Within RPBE//r²SCAN+rVV10, the reaction Br(g) → Br(surface) on initially bare Cu(100), after adsorbing 7.9 Br per nm² (1.01 nm² cell) (remark: r2SCAN+rVV10 missed its lab check) is found to have a coverage-averaged reaction energy, 0 → this coverage of -2.38 eV.

Within RPBE//r²SCAN+rVV10, the reaction 1/2 Br2(g) → Br(surface) on Al(110) slab, initially bare, with Br surface coverage of 2.2 atoms per square nanometre (0.90 nm² slab cell) (remark: r2SCAN+rVV10 missed its lab check) is found to have a coverage-averaged reaction energy, 0 → this coverage of -1.77 eV and an average reaction energy from 1.1 per nm² to this coverage of -1.74 eV.

The reaction HF(g) → HF(surface, split or whole) on rearranged form of amorphous SiO2 with OH, after adsorbing 2.8 HF per nm² (1.45 nm² cell) was studied in HSE06//r²SCAN+rVV10 (remark: not checked against measurements; a rebuilt layer, which a real surface needn't reach; one patch of a glass that a learned potential made), where its coverage-averaged reaction energy, 0 → this coverage equals -0.83 eV and its average reaction energy from 1.4 per nm² to this coverage equals -0.76 eV.

The reaction O(surface) + F2(g) → 2 F(surface) + 1/2 O2(g) on initially pristine α-Al2O3(0001) after substitution of 2 F for each of 2.9 O atoms per nm² (1.37 nm² slab cell) was studied in rev-vdW-DF2//r²SCAN+rVV10 (remark: not checked against measurements), where its coverage-averaged reaction energy, 0 → this coverage equals -5.74 eV.

Within rev-vdW-DF2//r²SCAN+rVV10, the reaction H(surface) + HCl(g) → Cl(surface) + H2(g) on Si(100) 2×1 with both atoms of every dimer bearing one H, and Cl in place of 6.8 H per nm² (1.18 nm² slab cell) (remark: r2SCAN+rVV10 missed its lab check on metals) is found to have a coverage-averaged reaction energy, 0 → this coverage of -0.81 eV and an average reaction energy from 5.1 per nm² to this coverage of -0.77 eV.

The reaction O(surface) + F2(g) → 2 F(surface) + 1/2 O2(g) on rearranged form of fluorinated rutile TiO2(110), with terminal F and bridging F, after replacing 5.2 O per nm² by 2 F each (1.15 nm² slab cell) was studied in rev-vdW-DF2//r²SCAN+rVV10 (remark: not checked against measurements; a rebuilt layer, which a real surface needn't reach; sensitive to the slab's thickness), where its coverage-averaged reaction energy, 0 → this coverage equals -3.84 eV.

Within RPBE//r²SCAN+rVV10, the reaction N(surface) + 3 HBr(g) → 3 Br(surface) + NH3(g) on initially clean (10-10) surface of AlN after 2.2 N per nm² have each been replaced by 3 Br (0.93 nm² slab cell) (remark: not checked against measurements) is found to have a coverage-averaged reaction energy, 0 → this coverage of -3.57 eV and an average reaction energy from 1.1 per nm² to this coverage of -3.22 eV.

The reaction S(g) → S(surface) on initially bare Ir(111), after adsorbing 7.9 S per nm² (0.76 nm² cell) was studied in r²SCAN+rVV10 (remark: this method missed its lab check), where its coverage-averaged reaction energy, 0 → this coverage equals -5.02 eV.

The reaction HBr(g) → HBr(surface, split or whole) on initially bare wurtzite ZnO(10-10), after adsorbing 6.0 HBr per nm² (1.34 nm² cell) was studied in r²SCAN+rVV10 (remark: not checked against measurements; a rebuilt layer, which a real surface needn't reach), where its coverage-averaged reaction energy, 0 → this coverage equals -2.19 eV and its average reaction energy from 4.5 per nm² to this coverage equals -1.31 eV.

Within r²SCAN+rVV10, the reaction HBr(g) → HBr(surface, split or whole) on initially bare monoclinic ZrO2(-111), after adsorbing 3.0 HBr per nm² (1.33 nm² cell) (remark: not checked against measurements; a rebuilt layer, which a real surface needn't reach) is found to have a coverage-averaged reaction energy, 0 → this coverage of -2.05 eV and an average reaction energy from 1.5 per nm² to this coverage of -1.85 eV.

The reaction 1/2 H2(g) → H(surface) on Rh(111) slab, initially bare, with H surface coverage of 8.0 atoms per square nanometre (0.75 nm² slab cell) was studied in rev-vdW-DF2//r²SCAN+rVV10 (remark: r2SCAN+rVV10 missed its lab check; its electronic state is in doubt; r2SCAN+rVV10's magnetism here may be an artefact), where its coverage-averaged reaction energy, 0 → this coverage equals -0.51 eV and its average reaction energy from 5.4 per nm² to this coverage equals -0.48 eV.

Within RPBE//r²SCAN+rVV10, the reaction H2O(g) → O(surface) + H2(g) on Pt(111) slab, initially bare, with O surface coverage of 5.0 atoms per square nanometre (0.80 nm² slab cell) (remark: r2SCAN+rVV10 missed its lab check; r2SCAN+rVV10's magnetism here may be an artefact) is found to have a coverage-averaged reaction energy, 0 → this coverage of 1.74 eV.